Ru (0001), bare, reaction [C6H17N2Si]* + Ru(dmbd)(CO)3 → [C6H17N2Si]Ru(dmbd)(CO)2* + CO (Ru(dmbd)(CO)3 = tricarbonyl(2,3-dimethylbutadiene)ruthenium) at a full inhibitor layer of bis(dimethylamino)dimethylsilane (bound by SiMe2(NMe2)2 → SiC6H17N2* + ½ H2; 1.9 per nm²), 1.57 nm² cell by r2SCAN+rVV10 (remark: not checked against measurements) => E(adsorbed products) − E(separated reactants) 0.72 eV, reaction energy from the separated reactants to the separated products 0.93 eV
*HCOOH → *COOH + *H over Rh(111) by RPBE//rev-vdW-DF2 (remark: not checked against measurements) => surface reaction energy ΔE, each adsorbate in its own cell -0.41 eV
alpha-cristobalite SiO₂ (101) surface, single silanol coverage 4.9 /nm², reaction O-Ru(EtCp)* + H2O + H2O → O-Ru(OH)* + EtCpH + H2O (co-reactant's ligand exchange; following O-H* + Ru(EtCp)(dmpd) → O-Ru(EtCp)* + Hdmpd; the grafted Ru is bonded to one O and one OH of the surface; dmpd = 2,4-dimethylpentadienyl), 1.63 nm² cell by r2SCAN+rVV10 (remark: not checked against measurements; other bonds change too) => reaction energy from separated reactants to separated products 2.35 eV
*SiHCl → *SiH + *Cl over W(110) by rev-vdW-DF2 (remark: not checked against measurements) => surface reaction energy ΔE, each adsorbate in its own cell -0.84 eV
elementary step *ZnCl + *H → *Zn + *HCl over Mo(110) by r2SCAN+rVV10//rev-vdW-DF2 (remark: this method puts whole depositions too far uphill) => surface reaction energy ΔE, each adsorbate in its own cell 2.04 eV
*C₂H₄ → *CH₂CH + *H over Pt(111) by optB88-vdW//rev-vdW-DF2 (remark: not checked against measurements) => surface reaction energy ΔE, each adsorbate in its own cell 0.18 eV
dissociation of adsorbed NH into adsorbed H and N on Al/Sc-terminated Al₃Sc(111) by RPBE//rev-vdW-DF2 (remark: not checked against measurements) => surface reaction energy ΔE, each adsorbate in its own cell 0.51 eV
amorphous Si4O5N2, reaction Si-N + NH3 → Si-NH2 + H-N of one molecule with one Si-N bond, at one 1.81 Å bond picked for a low transition state, with the attacked Si bonded to 2 O and 2 N, and the leaving N to 3 Si at angles of 86° and 150° to the bond by r2SCAN+rVV10 (remark: this method missed its lab check on reaction energies; a learned potential made the glass) => reaction energy relative to the gas-phase molecule and the pristine glass (negative = exothermic) -0.41 eV
Al(N(CH₃)₂)Cl(ad) dissociation to Al(N(CH₃)₂)(ad) + Cl(ad) over NiAl(110) (Al/Ni termination) by rev-vdW-DF2 (remark: this method puts whole depositions too far uphill) => surface reaction energy ΔE, each adsorbate in its own cell 0.96 eV
clean (001) surface of silicon with 2×1 periodicity, reaction Ga (second layer) + Si (top layer) → Ga (top layer) + Si (second layer) (direct exchange between the top two layers; the two bonded atoms swap places directly, with no adatom or vacancy to help), 2.36 nm² cell by rev-vdW-DF2//r2SCAN+rVV10 (remark: not checked against measurements; a bare dimer is flat rather than buckled in some state) => energy of the products relative to the reactants -0.51 eV, best-site reaction energy to the product, among the sites sampled -0.60 eV
the reaction AlH(CH3)2* → AlH(CH3)* + CH3* on Al/Rh-terminated RhAl(110) by r2SCAN+rVV10//rev-vdW-DF2 (remark: this method puts whole depositions too far uphill; a bond is so stretched that an adsorbate may be little more than its pieces) => surface reaction energy ΔE, each adsorbate in its own cell -0.35 eV
Si(001) 2×1 surface without co-adsorbates, reaction H* + H* → H2(g) (recombinative desorption) at facing atoms of two dimer rows (Si-H and Ge-H), 2.36 nm² cell by r2SCAN+rVV10 (remark: not checked against measurements; a bare dimer is flat rather than buckled in some state; a state with two lone dangling bonds may have a lower, spin-polarized form; its electronic state is in doubt) => energy change of reaction up to the adsorbed products 1.84 eV
amorphous HfO₂ with 6.7×10¹⁴ OH/cm², reaction MoO2Cl2 → MoO2Cl* + Cl* at a full inhibitor layer of (dimethylamino)trimethylsilane (bound by SiMe3(NMe2) + H* → SiC3H9* + C2H7N; 2.5 per nm²), less one molecule per cell,, 1.19 nm² cell by r2SCAN+rVV10 (remark: not checked against measurements; one patch of a glass that a learned potential made) => E(adsorbed products) − E(separated reactants) -1.80 eV
the reaction CCCCC* → CCC* + C2* on Ir(111) by rev-vdW-DF2 (remark: not checked against measurements) => surface reaction energy ΔE, each adsorbate in its own cell 0.35 eV
the reaction AlCl2* + CuCl* → AlCl3* + Cu* on Al-terminated θ-CuAl2(001) by rev-vdW-DF2 (remark: this method puts whole depositions too far uphill; the surface itself rearranges) => surface reaction energy ΔE, each adsorbate in its own cell -0.06 eV